DFT results

When orthorhombic Zr3TaSi2(110) surface (Fmm2) (6.8 Å thick film) is calculated with HSE06 (remark: doubtful: it includes the strain energy of another functional's geometry), the surface formation energy is 2.4 J m-2.

We ran SCAN+rVV10 on hexagonal Mg3Pd(11-20) surface (P6_3/mmc) (4.6 Å thick film) (remark: doubtful: it includes the strain energy of another functional's geometry) and found that its surface formation energy is 1.0 J m-2.